Computed values

## methylated amorphous SiO₂ with 2.8 Si-CH₃/nm² and 1.4 OH/nm² (model of SiOCH), reaction O-H* + MoCp2H2 → O-MoH2(C5H5)* + CpH (MoCp2H2 = bis(cyclopentadienyl)dihydridomolybdenum), at a gas pressure of 10 Pa, in a 1.45 nm² simulation cell
transition-state theory on rev-vdW-DF2//r2SCAN+rVV10 results
remark: this method missed its lab check on sticking probabilities; one patch of a glass that a learned potential made; the slab may have a lower form
log10 of the net turnover frequency in s⁻¹ at 150 °C, neglecting competing reactions: -13.1
log10 of the net turnover frequency in s⁻¹ at 250 °C, neglecting competing reactions: -10.9
log10 of the net turnover frequency in s⁻¹ at 350 °C, neglecting competing reactions: -9.4
log10 of the net turnover frequency in s⁻¹ at 450 °C, neglecting competing reactions: -8.3

## clean molybdenum (110) surface, reaction MoOCl4 → MoOCl3* + Cl* at a full inhibitor layer of acetylacetone (enol) (bound by Hacac → C5H7O2* + ½ H2; 3.3 per nm²), at a gas pressure of 10 Pa, in a 1.54 nm² simulation cell
transition-state theory on r2SCAN+rVV10 results
remark: not checked against measurements; a product has no bond to the surface, and might desorb; an unconfirmed saddle; each molecule is taken to wait as the bound ion; the adsorbed precursor is ionized, so this holds only at about one per cell; the product can fall back, so it assumes a further step that takes 1 s; with estimated vibrations
log10 of the net turnover frequency in s⁻¹ at 250 °C, neglecting competing reactions: -4.5
log10 of the net turnover frequency in s⁻¹ at 400 °C, neglecting competing reactions: -3.8
log10 of the net turnover frequency in s⁻¹ at 550 °C, neglecting competing reactions: -3.8

## dimerized Si(100)-(2×1) surface saturated with one Cl atom per dimer atom, reaction Cl* + aniline → NHPh* + HCl, at a gas pressure of 10 Pa, in a 1.18 nm² simulation cell
transition-state theory on optB88-vdW//r2SCAN+rVV10 results
remark: r2SCAN+rVV10 missed its lab check on sticking probabilities; the saddle may be that of another motion
log10 of the net turnover frequency in s⁻¹ at 150 °C, neglecting competing reactions: -5.1
log10 of the net turnover frequency in s⁻¹ at 250 °C, neglecting competing reactions: -4.4
log10 of the net turnover frequency in s⁻¹ at 350 °C, neglecting competing reactions: -3.8
log10 of the net turnover frequency in s⁻¹ at 450 °C, neglecting competing reactions: -3.4

## bare W(110), reaction Ru(tmm)(CO)3 → C7H5O3Ru* + H* (by C-H scission; Ru(tmm)(CO)3 = tricarbonyl(trimethylenemethane)ruthenium) at a full inhibitor layer of 3-hexyne (bound by hexyne → C6H9* + ½ H2; 3.4 per nm²), 1.48 nm² cell, gas at 10 Pa
transition-state theory on r2SCAN+rVV10 results
remark: not checked against measurements; assumes that the H is carried off; the top may be a constrained point on the way into the layer; with estimated vibrations
log10 of the net turnover frequency in s⁻¹ at 150 °C, neglecting competing reactions: -32.9
log10 of the net turnover frequency in s⁻¹ at 250 °C, neglecting competing reactions: -27.3
log10 of the net turnover frequency in s⁻¹ at 350 °C, neglecting competing reactions: -23.4

## clean copper (111) surface, reaction Zr(NMe2)4 → Zr(NMe2)3* + NMe2* (Zr(NMe2)4 = tetrakis(dimethylamido)zirconium), at a gas pressure of 10 Pa, in a 0.88 nm² simulation cell
transition-state theory on r2SCAN+rVV10 results
remark: this method missed its lab check on sticking probabilities; crowded by its periodic images; the product can fall back, so it assumes a further step that takes 1 s
log10 of the net turnover frequency in s⁻¹ at 150 °C, neglecting competing reactions: -2.1
log10 of the net turnover frequency in s⁻¹ at 250 °C, neglecting competing reactions: -1.5
log10 of the net turnover frequency in s⁻¹ at 350 °C, neglecting competing reactions: -3.3
log10 of the net turnover frequency in s⁻¹ at 450 °C, neglecting competing reactions: -5.2

## a-Si₃N₄ slab terminated by NH₂ (4.3 nm⁻²) and NH (4.3 nm⁻²), reaction Mo(MeCp)(CO)2(NO) → Mo(MeCp)(CO)(NO)* + CO (Mo(MeCp)(CO)2(NO) = dicarbonyl(methylcyclopentadienyl)(nitrosyl)molybdenum) at a full inhibitor layer of acetic acid (bound by AcOH + NH2* → C2H3O2* + NH3; 4.3 per nm²), at a gas pressure of 10 Pa, in a 1.16 nm² simulation cell
transition-state theory on r2SCAN+rVV10 results
remark: not checked against measurements; an unconfirmed saddle; its edge-sharing tetrahedra may be unusually reactive; one patch of a glass that a learned potential made; the slab has a lower form; with estimated vibrations
log10 of the net turnover frequency in s⁻¹ at 150 °C, neglecting competing reactions: -23.0
log10 of the net turnover frequency in s⁻¹ at 250 °C, neglecting competing reactions: -18.9
log10 of the net turnover frequency in s⁻¹ at 350 °C, neglecting competing reactions: -16.1

## amorphous Al₂O₃ with 7.2 OH/nm², reaction MoF6 → MoF5* + F* at a full inhibitor layer of acetic acid (bound by AcOH + OH* → C2H3O2* + H2O; 5.4 per nm²), less one molecule per cell,, at a gas pressure of 10 Pa, in a 1.11 nm² simulation cell
transition-state theory on rev-vdW-DF2//r2SCAN+rVV10 results
remark: not checked against measurements; one patch of a glass that a learned potential made; other bonds change too; the product can fall back, so it assumes a further step that takes 1 s; the reference layer relaxed to a lower form; the slab has a lower form; with estimated vibrations
log10 of the net turnover frequency in s⁻¹ at 250 °C, neglecting competing reactions: -24.0
log10 of the net turnover frequency in s⁻¹ at 400 °C, neglecting competing reactions: -21.5
log10 of the net turnover frequency in s⁻¹ at 550 °C, neglecting competing reactions: -19.8

## amorphous HfO₂ with 6.7 OH/nm², reaction [C4H11O3P]* + Ru(tmm)(CO)3 → [C4H11O3P]Ru(tmm)(CO)2* + CO (Ru(tmm)(CO)3 = tricarbonyl(trimethylenemethane)ruthenium) at a full inhibitor layer of butylphosphonic acid (bound by BuPO3H2 + OH* → PC4H10O3* + H2O; 3.3 per nm²), at a gas pressure of 10 Pa, in a 1.19 nm² simulation cell
transition-state theory on optB88-vdW//r2SCAN+rVV10 results
remark: not checked against measurements; one patch of a glass that a learned potential made; with estimated vibrations
log10 of the net turnover frequency in s⁻¹ at 150 °C, neglecting competing reactions: -19.0
log10 of the net turnover frequency in s⁻¹ at 250 °C, neglecting competing reactions: -15.4
log10 of the net turnover frequency in s⁻¹ at 350 °C, neglecting competing reactions: -13.0

## clean ruthenium (0001) surface, reaction Hf(NMe2)4 → Hf(NMe2)3* + NMe2* (Hf(NMe2)4 = tetrakis(dimethylamido)hafnium) at a full inhibitor layer of pyridine (bound by pyridine → pyridine*; 2.5 per nm²), at a gas pressure of 10 Pa, in a 1.57 nm² simulation cell
transition-state theory on r2SCAN+rVV10 results
remark: not checked against measurements; from a constrained structure, not a true saddle; the final products' energy is unknown; with estimated vibrations
log10 of the net turnover frequency in s⁻¹ at 150 °C, neglecting competing reactions: -19.9
log10 of the net turnover frequency in s⁻¹ at 250 °C, neglecting competing reactions: -17.4
log10 of the net turnover frequency in s⁻¹ at 350 °C, neglecting competing reactions: -15.6

## hydroxylated monoclinic ZrO2(-111), with 4.5 bridging OH per nm², reaction C4H9S* + H2 → BuSH + H* at a full inhibitor layer of butanethiol (bound by BuSH + OH* → C4H9S* + H2O; 3.0 per nm²), 1.33 nm² cell, gas at 10 Pa
transition-state theory on HSE06-D3(BJ)//r2SCAN+rVV10 results
remark: r2SCAN+rVV10 missed its lab check on layers' densities and losses; a higher saddle may lie on the way; the loss may only thin the layer; the reference surface relaxed to a lower form; the surface rearranged as it relaxed
log10 of the net turnover frequency in s⁻¹ at 150 °C, neglecting competing reactions: -15.9
log10 of the net turnover frequency in s⁻¹ at 250 °C, neglecting competing reactions: -11.3
log10 of the net turnover frequency in s⁻¹ at 350 °C, neglecting competing reactions: -8.2
log10 of the net turnover frequency in s⁻¹ at 450 °C, neglecting competing reactions: -6.0

## AlN(0001) with every outermost Al atom capped, 75% by NH₂ and 25% by NH₃, reaction N-H* + HfCpCl3 → N-Hf(C5H5)Cl2* + HCl (HfCpCl3 = trichloro(cyclopentadienyl)hafnium), at a gas pressure of 10 Pa, in a 1.00 nm² simulation cell
transition-state theory on r2SCAN+rVV10 results
remark: this method missed its lab check on sticking probabilities; the adsorbed by-product has given its proton to another atom; the polar slab has an unscreened field
log10 of the net turnover frequency in s⁻¹ at 150 °C, neglecting competing reactions: -8.6
log10 of the net turnover frequency in s⁻¹ at 250 °C, neglecting competing reactions: -7.6
log10 of the net turnover frequency in s⁻¹ at 350 °C, neglecting competing reactions: -6.8
log10 of the net turnover frequency in s⁻¹ at 450 °C, neglecting competing reactions: -6.3

## bare TiN(100) slab, reaction Zr(NMe2)4 → C8H23N4Zr* + H* (by C-H scission, on the surface's metal atoms; Zr(NMe2)4 = tetrakis(dimethylamido)zirconium) at a full inhibitor layer of aniline (bound by aniline → C6H6N* + ½ H2; 4.5 per nm²), at a gas pressure of 10 Pa, in a 1.78 nm² simulation cell
transition-state theory on rev-vdW-DF2//r2SCAN+rVV10 results
remark: not checked against measurements; a higher saddle may lie on the way; an unconfirmed saddle; assumes that the H is carried off; its electronic state is in doubt; with estimated vibrations
log10 of the net turnover frequency in s⁻¹ at 150 °C, neglecting competing reactions: -37.7
log10 of the net turnover frequency in s⁻¹ at 250 °C, neglecting competing reactions: -31.9
log10 of the net turnover frequency in s⁻¹ at 350 °C, neglecting competing reactions: -28.0